Simulation summary

Q: What does RPBE give for W substituting for Si at the Σ9 (221)[1-10] symmetric tilt grain boundary in fluorite CoSi2 (one solute atom per 1.27 nm²) (remark: not checked against measurements)?
A: The free-surface minus interface segregation energy per solute atom (Rice-Wang, negative = embrittling), with the most stable site on either fracture surface is 0.58 eV.

Task: estimate the r²SCAN result for Fe impurity at the Sigma 11 (113) symmetric tilt boundary about [1-10] in fcc Cu (area per solute atom of 0.85 nm²) (remark: only its sign was checked against measurements).
Answer: Rice-Wang embrittlement energy per solute atom, signed negative for embrittlers and positive for cohesion enhancers, solute not redistributed after cleavage 0.20 eV and change in ideal work of separation per area, solute remaining where cleavage leaves it 0.04 J m⁻²